At the ωB97X-D3(BJ) level, the product complex (PC) for the ligand exchange PtH3F3(g) + AlH3(g) → PtH4F2(g) + AlH2F(g) (in the S = 1 spin state) shows a r_Al–F (bond formed during the reaction) of 1.66 angstrom and a Mayer bond index of the Al-F bond that the reaction creates of 1.08.
At the ωB97X-D3(BJ) level, the vapor-phase conversion of AlHF2 and BH3 into AlH2F and BH2F by exchange of ligands shows an Al–F interatomic distance for the bond that reacts in the first reactant of 1.65 angstrom, a Mayer bond order of the reacting Al-F bond in the first reactant of 1.11, a q(Al) (Hirshfeld, reactant 1) of 0.72 e, a d(B–H) of the reacting bond in the second reactant of 1.20 angstrom, a Mayer bond order of the reacting B-H bond in the second reactant of 0.98 and a Hirshfeld charge at the B center of the second reactant of 0.18 e.